Crystal	System	Functional	Remark	Result
Mo(C6H6)2 on O-precovered Ru(0001) (quarter monolayer, hcp hollows, 2×2 periodicity)	molecular adsorbate, areal density 0.99 nm⁻²	vdW-DF2	not checked against measurements; at best metastable, as a reacted form is lower in r2SCAN+rVV10	adsorption energy (negative if bound) -1.18 eV
amorphous InGaZnO4	O atom (neighbours Ga at 1.76 Å (which has 4 O), In at 1.99 Å (4 O); 3.55 Å from the defect) at an O vacancy holding one H (charge -1; as H on metal; the missing O was bonded to 2 In and 1 Zn; nearest metals In at 1.9 Å, Zn at 2.2 Å, In at 2.2 Å, Ga at 3.3 Å and Ga at 3.6 Å)	HSE06 on r2SCAN geometries	such values missed their lab check; a learned potential made the glass; it may ionize in a larger cell; metals trap two of the electrons, and in HSE06 such forms are almost never as stable as charge +1; includes a lasting rearrangement of the glass	quadrupole coupling C_Q of ¹⁷O 5.70 MHz; field-gradient asymmetry η 0.73
(3-aminopropyl)triethoxysilane adsorbed on α-cristobalite SiO2(101) with 4.9 single silanols per nm²	molecular adsorbate, areal density 0.61 nm⁻²	r2SCAN+rVV10	-	deformation energy of the surface 0.39 eV; deformation energy of the adsorbate 0.12 eV; interaction energy of the deformed adsorbate and surface -2.11 eV; nonlocal dispersion term of the adsorption energy -0.52 eV
AlN(0001) with three F for every four top Al atoms and adsorbed HCl	coverage 1.00 per nm², reacted: split into Cl (on Al) and H (on F), 1 Cl-H bond opened	RPBE-D3//r2SCAN+rVV10	not checked against measurements; the slab has an unscreened polarization field; other products may be lower	reactive adsorption energy from the gas (negative if exothermic) -1.13 eV
a single Al adatom on bare Si(100), with buckled dimers (p(2×2))	-	transition-state theory on rev-vdW-DF2 with r2SCAN+rVV10's prefactor	the same calculation in r2SCAN+rVV10 missed its lab check on barriers	rate per path of hopping in the second easiest direction (25 °C) 37000 s⁻¹; rate per path of hopping in the second easiest direction (100 °C) 1.9e+06 s⁻¹; rate per path of hopping in the second easiest direction (250 °C) 1.6e+08 s⁻¹; rate per path of hopping in the second easiest direction (400 °C) 1.9e+09 s⁻¹
amorphous Al2O3 surface with an OH density of 7.2 nm⁻²	dicarbonyl(cyclopentadienyl)(ethyl)ruthenium adsorbed, 1.11 nm² supercell	ωB97M-V//r2SCAN+rVV10	not checked against measurements; includes a surface proton's move; one patch of a glass that a learned potential made; the slab has a lower form	molecular adsorption energy (negative if bound) -1.00 eV
clean copper (111) surface	inhibitor layer of benzotriazole (bound by benzotriazole → C6H4N3* + ½ H2), 1.48 nm² supercell	r2SCAN+rVV10	this method missed its lab check on layers' densities and losses	reaction energy per added molecule (from 4 to 4.7 per nm²) -0.94 eV; reaction energy per added molecule (from 4.7 to 5.4 per nm²) 0.37 eV
gas-phase dissociative ionization e⁻ + BCl2(NMe3) → BCl2⁺ + NMe3 + 2 e⁻	-	CCSD(T)//ωB97X-D3(BJ)	not checked against measurements	thermochemical threshold energy at 0 K 8.86 eV